DFT results

Task: estimate the r2SCAN result for FeCo3Ga2 [P4/mmm, tetragonal].
Answer: formation energy E_f of the most favorable swap defect between two different elements 0.35 eV